Calculated properties

Q: What does MS2 give for hexagonal molybdenum monoarsenide (MoAs) [P-6m2] (cell parameters taken from MoP)?
A: The density of states within about 0.2 eV of the Fermi level is 0.380 states/eV per atom and the mean Fermi velocity is 6.176 10⁵ m/s.

Q: What does PBEsol give for tetragonal ZrRhAg<sub>2</sub> [I4/mmm]?
A: The density of states within about 0.2 eV of the Fermi level is 0.267 states/eV per atom, the mean Fermi velocity is 6.175 10⁵ m/s, the shear modulus (Hill average) is 58.93 GPa, the Young's modulus (Hill average) is 157.8 GPa, the elastic constant C11 is 228.0 GPa and the elastic constant C12 is 178.4 GPa.

Q: What does r2SCAN give for cubic PdCu<sub>2</sub> [Fd-3m]?
A: The density of states within about 0.2 eV of the Fermi level is 0.316 states/eV per atom.

Task: estimate the r2SCAN result for orthorhombic ordered Sn<sub>0.5</sub>Ge<sub>0.5</sub> [Cmcm] (cell parameters taken from AlGe).
Answer: density of states within about 0.2 eV of the Fermi level 0.409 states/eV per atom, mean Fermi velocity 12.17 10⁵ m/s, Drude plasma energy (mean over directions) 9.701 eV and resistivity times mean free path, ρλ (mean over directions) 7.675 10⁻¹⁶ Ω m²